First-principles data

## gas-phase reaction MoCl(OH)4 → MoCl(OH)3 + OH
PBE0-D3(BJ) results
Mo-O distance to the leaving ligand in the reactant: 1.872 Å
total Wiberg-Mayer bond order to the leaving ligand: 0.96
relaxed force constant of the bond that breaks: 393 N/m
Bader charge on the leaving ligand in the reactant: -0.50 e
electronic dissociation energy to unrelaxed fragments: 422 kJ/mol

## gas-phase reaction MoCl5(OSiMe3) → MoCl5 + OSiMe3
PBE0-D3(BJ) results
Mo-O distance to the leaving ligand in the reactant: 1.787 Å
total Wiberg-Mayer bond order to the leaving ligand: 1.20
relaxed force constant of the bond that breaks: 469 N/m
Bader charge on the leaving ligand in the reactant: -0.25 e
electronic dissociation energy to unrelaxed fragments: 370 kJ/mol

## gas-phase reaction MoF4(OH) → MoF4 + OH
PBE0-D3(BJ) results
Mo-O distance to the leaving ligand in the reactant: 1.835 Å
total Wiberg-Mayer bond order to the leaving ligand: 1.10
relaxed force constant of the bond that breaks: 470 N/m
Bader charge on the leaving ligand in the reactant: -0.41 e
electronic dissociation energy to unrelaxed fragments: 409 kJ/mol